{"compound": "CuCl2", "system": "isolated sheet, uniaxially strained in-plane by +1.2%, normal to a shortest lattice vector", "method": "PBEsol", "electron affinity [eV]": 6.3}
{"compound": "Sn3S4Se2", "system": "isolated sheet, isotropic in-plane strain of +3%", "method": "LDA", "electron affinity [eV]": 5.7}
{"compound": "SnS2", "system": "isolated sheet, isotropic in-plane strain of +2.4%", "method": "PBEsol", "electron affinity [eV]": 5.3}
{"compound": "In3Ga3Se4Te2", "system": "isolated sheet", "method": "rSCAN", "remark": "doubtful", "electron affinity [eV]": 4.1}
{"compound": "B2NSb", "system": "isolated sheet", "method": "LDA", "electron affinity [eV]": 4.7}
{"compound": "Mo2S2SeTe", "system": "isolated sheet", "method": "PBEsol", "remark": "doubtful", "electron affinity [eV]": 4.3}
{"compound": "ScGeBiTe4", "system": "sheet", "method": "mTASK", "remark": "doubtful", "electron affinity [eV]": 4.7}
{"compound": "AgAs2BiSe6", "system": "isolated sheet, at the lattice parameters of AgP2BiSe6", "method": "LDA", "remark": "doubtful", "electron affinity [eV]": 5.1}
{"compound": "SnInBiTe4", "system": "isolated sheet", "method": "HSEsol", "remark": "doubtful", "electron affinity [eV]": 4.9}
{"compound": "Hf4ZrSe10", "system": "isolated sheet, isotropic in-plane strain of +3%", "method": "optPBE-vdW", "electron affinity [eV]": 5.0}
{"compound": "Ga4TeSeS2", "system": "isolated sheet", "method": "LDA", "remark": "doubtful", "electron affinity [eV]": 4.2}
{"compound": "SnS", "system": "sheet, on the lattice of SnSe", "method": "r2SCAN", "remark": "doubtful: it relaxed to a cell whose proportions differ from the given one's by over 8%", "electron affinity [eV]": 3.1}
{"compound": "Hf3TiS8", "system": "isolated sheet, isotropic in-plane strain of +1.5%", "method": "r2SCAN", "electron affinity [eV]": 5.6}
{"compound": "WMoS3Te", "system": "sheet", "method": "r2SCAN", "remark": "doubtful", "electron affinity [eV]": 4.6}
{"compound": "WSSe", "system": "sheet", "method": "PBEsol", "remark": "doubtful", "electron affinity [eV]": 4.0}
{"compound": "In2BrI", "system": "isolated sheet", "method": "r2SCAN", "remark": "doubtful", "electron affinity [eV]": 4.9}